Compound & Space group & Theory & CBM effective mass [m_0] \\
\hline
RbTe & No. 189 & GGA-PBEsol & 0.22 \\